DFT results

(11-20) Hg3S2Se surface [P3m1, trigonal], 6.3 Å slab; rMS-RPBEl (remark: doubtful: it includes the strain energy of another functional's geometry); surface energy 0.07 J m⁻²
(100) Au3Lu surface [Pmmn, orthorhombic], 4.9 Å slab; BEEF-vdW (remark: doubtful: it includes the strain energy of another functional's geometry); surface energy 0.71 J m⁻²
(11-20) Ni3Pd surface [R-3m, rhombohedral], 3.9 Å slab; DFT (r2SCAN); surface energy 2.06 J m⁻²
(10-10) C8Cs surface [P6/mmm, hexagonal], 8.6 Å slab; PET-OMat-S (machine-learned potential); surface energy 2.38 J m⁻²
(100) Ge2LaMgRh surface [I-4m2, tetragonal], 12.5 Å slab; PET-OMat-S (machine-learned potential); surface energy 1.11 J m⁻²
(010) AsIn5NP3 surface [Cm, monoclinic], 8.1 Å slab; DFT (PBEsol); surface energy 0.62 J m⁻²
(11-20) Ga2Si2Sr surface [P-3m1, trigonal], 4.2 Å slab; MS-PBEl (remark: doubtful: it includes the strain energy of another functional's geometry); surface energy 0.64 J m⁻²
Hg2ZnTe3 [I-4m2], (100) surface, 9.0 Å film; DFT (r2SCAN); surface energy 0.19 J m⁻²
(11-20) AlPtY4Zn2 surface [R-3m, rhombohedral], 5.0 Å slab; PET-MAD-S 1.6 (machine-learned potential); surface energy 1.05 J m⁻²
CoPd5 [Cmmm], (100) surface, 7.6 Å film; DFT (LDA) (remark: doubtful: it includes the strain energy of another functional's geometry); surface energy 2.33 J m⁻²
(010) AlN2Y surface [Pna21, orthorhombic], 14.0 Å slab; hybrid DFT (HSE06); surface energy 1.50 J m⁻²
(010) F3InMn surface [Ama2, orthorhombic], 13.5 Å slab; DFT (r2SCAN) (remark: not the ground state); surface energy 0.17 J m⁻²